Calculated properties

Compound; Space group; Method; Remark; ΔE_mix vs. P21/c HfO2 and P21/c ZrO2 [meV per atom]
triclinic ordered Hf0.75Zr0.25O2; #1; vdW-DF; doubtful: it includes the strain energy of another functional's geometry; 0.602